amorphous InGaZnO4 with a low mass density of 5.53 g cm⁻³, In atom (bonded to 4 O; to 5 O without the defect; 2.54 Å from the defect) at an O vacancy holding one H (charge +1; as H on metal; the missing O was bonded to 4 In; nearest metals In at 2.2 Å, In at 2.3 Å, In at 2.5 Å, In at 2.5 Å and Ga at 3.5 Å) by HSE06 on r2SCAN geometries (remark: such values missed their lab check, which had only other elements; a learned potential made the glass) → ¹¹⁵In quadrupolar coupling constant C_Q 304 MHz